Calculated properties

formula & symmetry & case & functional & remark & result \\
\hline
TaN & P-62m & Li$_{Ta}$ defect, most stable of the symmetry-inequivalent sites, chemical-potential limits from the pure elements or the onset of spontaneous vacancies, other compounds neglected & PBEsol on r2SCAN geometries & not checked against measurements; may not be converged with the cell's size & dissolution energy of Li from bulk Li (Ta-rich) 0.80 eV; dissolution energy of Li from bulk Li (N-rich) -1.89 eV \\
a shorted capacitor of polar (Pca21) HfO2 (001) between Ti-ended TiB2(0001) electrodes & - & 8 cation planes thick, AlB2-type TiB2 strained to fit the film, abrupt single-domain model, polarization counted from cubic fluorite, planes counted from the interface that the polarization points away from & r2SCAN+rVV10 & not checked against measurements & polar cation–anion off-centring along the film normal in cation layer 2 0.26 angstrom; polar cation–anion off-centring along the film normal in cation layer 3 0.27 angstrom; polar cation–anion off-centring along the film normal in cation layer 4 0.27 angstrom; polar cation–anion off-centring along the film normal in cation layer 5 0.27 angstrom; polar cation–anion off-centring along the film normal in cation layer 6 0.27 angstrom; polar cation–anion off-centring along the film normal in cation layer 7 0.26 angstrom \\
GaN(0001), with three Cl for every four top Ga atoms & - & top Ga atom (originally bonded to 3 N and 2 Cl) carrying 2 Me2amd (the surface has 2 Cl fewer; Me2amd = N,N'-dimethylacetamidinate), 1.05 nm² cell & r2SCAN+rVV10 & a state may be metastable; the polar slab has an unscreened field & Bader charge of the Ga atom 1.78 e; total Bader charge of the ligands -0.94 e; outward displacement of the Ga atom 3.34 angstrom; shortest Ga–surface bond length 2.42 angstrom; remaining back-bond count of the Ga atom to the surface 2 \\
reaction Mo(CH2CHCH2)Cp(CO)2* + O* → Mo(CH2CHCH2)(CO)2* + cyclo[CH(O)CHCHCHCH]* on Mo(110) precovered with 4.6 O per nm² & - & in-plane cell area 1.75 nm² & RPBE//rev-vdW-DF2 & the barrier may be too low, as DFT didn't follow the whole path; DFT didn't follow the whole path & transition-state energy relative to the separately adsorbed reactants 3.70 eV \\